1. VNi2Zn (P4/mmm), Vac_Ni^{0} center, 32-site supercell, all Δμ = 0 relative to the elemental phases: DFT-LDA (remark: doubtful: it includes the strain energy of another functional's geometry) formation energy 2.3 eV
2. Ba8Au2AgP (P2/m), N_i^{0} center, 24-site supercell, all Δμ = 0 relative to the elemental phases: HSE06 hybrid DFT (remark: doubtful: it includes the strain energy of another functional's geometry) formation energy -0.4 eV
3. SnGe5C2 (P1), Ge_C^{0} center (next to 4 Ge), 32-site supercell, all Δμ = 0 relative to the elemental phases: optB88-vdW (remark: doubtful: it includes the strain energy of another functional's geometry) formation energy -0.7 eV
4. TiIrAl5 (P4/mmm), neutral Ti-on-Al antisite (11-fold site), 28-atom cell, from the pure elements: HSE06 hybrid DFT (remark: doubtful: it includes the strain energy of another functional's geometry) formation energy 0.2 eV
5. InGa3P2As2 (P-4m2), neutral H interstitial, 32-atom cell, from the pure elements: HSE06 hybrid DFT (remark: doubtful: it includes the strain energy of another functional's geometry) formation energy 2.0 eV
6. Ta3V8Au (P3m1), Vac_V^{0} center (site 3 of 4), 36-site supercell, all Δμ = 0 relative to the elemental phases: OFR2 (remark: doubtful: it includes the strain energy of another functional's geometry) formation energy 2.5 eV
7. Ge4SSe3 (P2_1/m), V_Se^{0} center (site 1 of 3), 32-site supercell, all Δμ = 0 relative to the elemental phases: DFT-LDA (remark: doubtful: it relaxed to a cell whose proportions differ from the given one's by over 8%) formation energy 2.3 eV
8. Zr2PdCu3In2 (P-4m2), V_Pd^{0} center, 32-site supercell, all Δμ = 0 relative to the elemental phases: r2SCAN meta-GGA formation energy 1.6 eV
9. ZnWF6 (R-3), V_Zn^{0} center, 32-site supercell, all Δμ = 0 relative to the elemental phases: r²SCAN+SOC formation energy -1.1 eV
10. Sc3RhGa2 (P4/mmm), V_Ga^{0} center, 24-site supercell, all Δμ = 0 relative to the elemental phases: r2SCAN meta-GGA formation energy 1.4 eV
11. Ca3Ni8In (R3m), V_Ni^{0} center (site 3 of 4), 36-site supercell, all Δμ = 0 relative to the elemental phases: r2SCAN meta-GGA formation energy 1.3 eV
12. AgH2SO5 (P-1), neutral Ag vacancy (site 1 of 2), 36-atom cell, from the pure elements: DFT-LDA (remark: doubtful: it includes the strain energy of another functional's geometry) formation energy 1.6 eV
13. CuInCl4 (I-4), neutral In-on-Cu antisite, 30-atom cell, from the pure elements: HSE06 hybrid DFT (remark: doubtful: it includes the strain energy of another functional's geometry) formation energy 0.4 eV
14. InGaAlAs3 (C2), Ga_As^{0} center (next to 2 Al, 1 Ga and 1 In), 36-site supercell, all Δμ = 0 relative to the elemental phases: PBEsol+D3(BJ) (remark: doubtful: it includes the strain energy of another functional's geometry) formation energy 2.3 eV
15. Sc3IrGa3 (C2/m), V_Ga^{0} center (next to 1 Ga, 1 Ir and 7 Sc), 42-site supercell, all Δμ = 0 relative to the elemental phases: PET-MAD-S 1.6 (machine-learned potential) formation energy 1.5 eV
16. Co8Ge5Si3 (R3), neutral Si-on-Ge antisite (site 3 of 3), 32-atom cell, from the pure elements: PET-OMat-S (machine-learned potential) formation energy -0.8 eV